Simulation summary

pyrochlore La2Hf2O7 / PBEsol / K_0 174 GPa
ScTi2N3 (P-3m1), spin-orbit: if heavy / r2SCAN / phonon-limited resistivity at 300 K along the most conductive direction (r2SCAN, with any spin-orbit correction) 23.94 μΩ cm / r2SCAN electrical resistivity anisotropy ratio (max/min, including any SOC correction) 1.56 / r2SCAN Ziman electron-phonon resistivity at 77 K, SOC-corrected where applicable 2.01 μΩ cm / phonon-limited temperature coefficient of resistivity α (300 K) 0.449 % per K / Drude momentum relaxation time of electrons at 300 K in r2SCAN, with any spin-orbit coupling correction included 6.9 fs / r2SCAN plasma energy including any spin-orbit correction 5.12 eV
tetragonal Ag2MgSiTe4 (I-4) / DD-r²SCANH with spin-orbit coupling / calculated VBM–CBM gap 1.8 eV
Ni2In-type CaF2 / BSE on r²SCAN / X-ray linear dichroism (XLD) at the fluorine K edge 2.29 Mb / Bethe-Salpeter exciton binding energy E_b of the first F 1s absorption peak 1.1 eV